Computed values

formula; space group; system; functional; remark; result
anti-ReO3 Cu3N; -; under biaxial strain of +1.5% in the (001) plane; r²SCAN; -; lowest optical phonon at the zone centre (negative if imaginary) 90.37 cm⁻¹
Al2In2PAs3; C2/m; +2.4% biaxial strain in the (001) plane; r²SCAN; without LO-TO splitting; highest zone-center phonon 235 cm⁻¹